Simulation summary

Calculations on tetragonal LaBiOS<sub>2</sub> with r2SCAN+rVV10 yield a volume of 22.7 Å³/atom. With r2SCAN meta-GGA, we obtain for MgSb<sub>2</sub>Te<sub>4</sub> (space group No. 166) an electronic permittivity by r2SCAN of 19.85. With DFT (PBEsol), we obtain for the (20-21) surface of ZrTc2 (space group P63/mmc) a surface energy of 2.83 J/m2. With r2SCAN meta-GGA, we obtain for LaAgAs<sub>2</sub> (space group No. 57) a net moment of 0.00 μB/atom. Calculations on stannite Cu2CdGeSe4 (space group I-42m) with r2SCAN meta-GGA yield a volume of 23.1 Å³/atom. With r2SCAN meta-GGA, we obtain for the (115) surface plane of Ni<sub>15</sub>PdAl<sub>4</sub> (space group No. 123) (remark: on (115), O next to Al, H to Al and Ni) a barrier to splitting gaseous H2O in r2SCAN of 0.12 eV, a barrier to splitting adsorbed H2O in r2SCAN of 0.62 eV and a transition-state energy for splitting H2O in r2SCAN of 0.12 eV. With r2SCAN meta-GGA, we obtain for the (010) surface of NaBaMn4As4 (space group Cmmm) a surface energy of 0.46 J/m2. With r2SCAN+U, we obtain for Cu<sub>2</sub>NiSiO<sub>5</sub> (space group No. 12) a density of 4.81 g/cm³ and an energy above competing phases of 25 meV/atom. Calculations on Ga on Si's site in AgCuHgSiSe4 (space group I-4) with r2SCAN, against HSE06's band edges yield a defect's acceptor level, above the valence-band top of 0.08 eV and a defect's deepest level, from the nearer band edge of 0.08 eV. With r2SCAN+rVV10, we obtain for Tl<sub>4</sub>GeI<sub>6</sub> (space group No. 128) a calculated band gap of 1.95 eV. Calculations on the (211) surface of La3MgO (space group Pm-3m) with r2SCAN meta-GGA yield a surface energy of 0.98 J/m2. Calculations on the (331) surface plane of Heusler Ru<sub>2</sub>NbAl with r2SCAN meta-GGA yield a work function of 4.39 eV.